Calculated properties

Within DFT (r2SCAN), Al2 Ge1 O4 (Ama2, orthorhombic) is found to have a shear modulus of 36 GPa and a Young's modulus of 91 GPa.